Calculated properties

Crystal, Space group, Case, Theory, Surface energy σ [J/m²]
(010) orthorhombic Mg2ZrIr3 surface, Cmmm, 13.4 Å film, PBEsol, 2.3
(100) tetragonal Ir2PdSi2 surface, P4/mbm, 7.0 Å film, r2SCAN+SOC, 2.2